First-principles data

Formula; Space group; System; Functional; Film's refractive index n at 532 nm; Film's extinction coefficient k at 532 nm
Ga2 Te3; Cc; gap: G0W0, wavelength: 532, pitch: 239, height: 266; r2SCAN with the gap of G0W0@r2SCAN, with independent particles; 3.83; 0.49